Computed values

compound; case; theory; remark; passivation reaction energy (negative if exothermic) exchanging atoms with graphite and H2 molecules (Fermi level at mid-gap of Si) [eV]; energy of the passivation reaction consuming CH4 and liberating 1/2 H2, for a Fermi level in the middle of the Si gap (negative values exothermic) [eV]
N dangling bond (backed by two Si) with added CH3 near the interface of nitrided SiO2 on Si(001); 2.0 Å into the amorphous SiO2 from interface 2; HSE; "one site in one model; the site was built around H, so may be tight; a lower structure may be missing; not checked against measurements"; -0.74; 0.63